{"formula": "HfNbO4", "sg": "P-421m", "xc": "mBEEF", "formation energy from the elements [eV per atom]": -3.20}
{"formula": "ordered PbCd0.5Zn0.5Se2", "sg": "P3m1", "xc": "GGA-PBEsol", "formation energy from the elements [eV per atom]": -0.42}
{"formula": "BaNi2Si", "sg": "R3m", "xc": "MACE-MPA-0 (machine-learned potential)", "formation energy from the elements [eV per atom]": -0.36}
{"formula": "V3CAs", "sg": "Cmcm", "xc": "r²SCAN+SOC", "formation energy from the elements [eV per atom]": -0.62}
{"formula": "BaCu2SiTe4", "sg": "I222", "xc": "optB88-vdW", "remark": "doubtful: it includes the strain energy of another functional's geometry", "formation energy from the elements [eV per atom]": -0.42}
{"formula": "BaMg5Au2", "sg": "Immm", "xc": "OFR2", "remark": "doubtful: it includes the strain energy of another functional's geometry", "formation energy from the elements [eV per atom]": -0.43}
{"formula": "IrSn", "sg": "R-3m", "xc": "PET-OMAD-S (machine-learned potential)", "formation energy from the elements [eV per atom]": 0.06}
{"formula": "V3C", "sg": "Cmcm", "xc": "GGA-PBEsol", "formation energy from the elements [eV per atom]": -0.38}